Simulation summary

Calculations on an unsupported 8-cation-layer (011) slab cleaved from ferroelectric o-Hf<sub>0.5</sub>Zr<sub>0.5</sub>O<sub>2</sub> (Pca21) (spontaneous polarization along c, Hf/Zr/Hf/Zr plane sequence, 3 H<sub>2</sub>O/37 Å² adsorbed on each face, 1 H⁺/37 Å² shifted from the + face to the − face) with r2SCAN+rVV10 (remark: not checked against measurements) yield a surface formation energy (mean of both faces, relative to the crystal and free H2O at 0 K) of -0.11 J/m2 and a total energy referenced to the bulk monoclinic (P21/c) crystal and isolated H<sub>2</sub>O molecules at T = 0 K of 5.7 meV per cation.